Calculated properties

MgGeP2 [P-4m2], -1.5% uniaxial strain along [100] | PBEsol | elastic strain energy 1.669 meV atom⁻¹ | applied uniaxial stress (σ > 0 for tension) -1.640 GPa
cubic antiperovskite Sr3PbO, -1% biaxial strain in the (110) plane | PET-OMAD-S (machine-learned potential) | elastic strain energy 1.791 meV atom⁻¹ | ⟨σ∥⟩ (tension positive) -1.091 GPa
Ga3AlP4 [P-4m2], -1.5% biaxial strain in the (001) plane | BEEF-vdW | elastic strain energy 4.174 meV atom⁻¹ | ⟨σ∥⟩ (tension positive) -2.093 GPa
BiSb3STe5 [Pm], -1.2% uniaxial strain along [001] | r²SCAN+D3(BJ) | elastic strain energy 0.414 meV atom⁻¹ | applied uniaxial stress (σ > 0 for tension) -0.337 GPa
Al2Se5 [I4/m], +1% biaxial strain in the (001) plane | r2SCAN | elastic strain energy 0.590 meV atom⁻¹ | ⟨σ∥⟩ (tension positive) 0.365 GPa
Al1 Ga2 N2 P1 [Imm2, #44], +0.5% biaxial strain in the (100) plane | PBEsol | elastic strain energy 0.643 meV atom⁻¹ | ⟨σ∥⟩ (tension positive) 1.534 GPa
Zn3TeS2 [I212121], +2% biaxial strain in the (001) plane | MACE-MPA-0 (machine-learned potential) | elastic strain energy 4.168 meV atom⁻¹ | ⟨σ∥⟩ (tension positive) 1.565 GPa
PdSeO3 [P21/m], -0.8% biaxial strain in the (001) plane | r²SCAN+rVV10 | elastic strain energy 0.271 meV atom⁻¹ | ⟨σ∥⟩ (tension positive) -0.319 GPa
InGa3P3Sb [P3m1], +1.6% biaxial strain in the (11-20) plane | optPBE-vdW | elastic strain energy 4.493 meV atom⁻¹ | ⟨σ∥⟩ (tension positive) 1.902 GPa
Cu2HgSnS4 [I-42m], +1% uniaxial strain along [110] | vdW-DF | elastic strain energy 0.428 meV atom⁻¹ | applied uniaxial stress (σ > 0 for tension) 0.570 GPa
ordered Sr0.75Ca0.25O [Pm-3m, #221], +1% uniaxial strain along [001], other dimensions held | PBEsol | elastic strain energy 0.799 meV atom⁻¹ | applied uniaxial stress (σ > 0 for tension) 1.813 GPa
Ca1 P2 Zn2 [P-3m1, #164], +4.5% uniaxial strain along [11-20], other dimensions held | PET-MAD-S 1.6 (machine-learned potential) | elastic strain energy 16.02 meV atom⁻¹ | applied uniaxial stress (σ > 0 for tension) 5.728 GPa